Computed values

Compound; Symmetry; System; Method; Result
Ti3SiN2; P63/mmc; Al_Si, substituted fraction x = 1/8; HSE06; electronic density of states near the Fermi level (within about 0.4 eV) 0.261 states/eV per atom
Al6AuLa; P4/mmm; -; PBEsol; electronic density of states near the Fermi level (within about 0.4 eV) 0.324 states/eV per atom
Hf4ZrSc3Al12; P1; -; vdW-DF3-opt2; electronic density of states near the Fermi level (within about 0.4 eV) 0.659 states/eV per atom
AuAgCuIn; P3m1; neutral Cu-on-Ag antisite, 36-atom cell; r2SCAN+SOC; electronic density of states near the Fermi level (within about 0.4 eV) 0.274 states/eV per atom
Mg2Sc3Ni3; P63/mcm; -; HSE06; electronic density of states near the Fermi level (within about 0.4 eV) 0.610 states/eV per atom
Ti3Pt4Si4; C2/m; neutral Pt-on-Ti antisite (13-fold site), 33-atom cell; r2SCAN; electronic density of states near the Fermi level (within about 0.4 eV) 0.506 states/eV per atom
Sn2CuPd6; P42/mnm; Ni_Pd (13-fold site), substituted fraction x = 1/24; r2SCAN; electronic density of states near the Fermi level (within about 0.4 eV) 0.391 states/eV per atom
blue gold (In2Au); -; Cr_Au, substituted fraction x = 1/8; PBEsol; "electronic density of states near the Fermi level (within about 0.4 eV) 0.384 states/eV per atom; spin polarization near the Fermi level -7.13 %; total magnetic moment per cell 3.858 Bohr magnetons; largest on-site spin moment 3.331 Bohr magnetons"
Ni3TiSi8; C2/m; -; PBEsol; electronic density of states near the Fermi level (within about 0.4 eV) 0.396 states/eV per atom
Pb2Ag5O6; P-31m; neutral V_Ag (6-fold site), 26-atom supercell; PBEsol; electronic density of states near the Fermi level (within about 0.4 eV) 0.086 states/eV per atom
IrWNbO9; P3; neutral W_i, 36-atom supercell; r2SCAN+SOC; electronic density of states near the Fermi level (within about 0.4 eV) 0.321 states/eV per atom
ZnRuSr2O6; I4/m; neutral V_Zn, 40-atom supercell; GAM; "electronic density of states near the Fermi level (within about 0.4 eV) 0.379 states/eV per atom; spin polarization near the Fermi level 74.72 %; total magnetic moment per cell 6.001 Bohr magnetons; largest on-site spin moment 1.151 Bohr magnetons"
SnTa3; P4/mmm; neutral Ta_Sn, 32-atom supercell; r2SCAN; electronic density of states near the Fermi level (within about 0.4 eV) 0.636 states/eV per atom
Sc3YSb4; Cmmm; -; LDA; electronic density of states near the Fermi level (within about 0.4 eV) 0.205 states/eV per atom
Ti2Nb4CN5; P1; O substituting for N (site 1 of 5), 1 in 15; HSE06; electronic density of states near the Fermi level (within about 0.4 eV) 0.320 states/eV per atom
Pt2YMg; Fm-3m; neutral V_Y, 32-atom supercell; HSE06; electronic density of states near the Fermi level (within about 0.4 eV) 0.330 states/eV per atom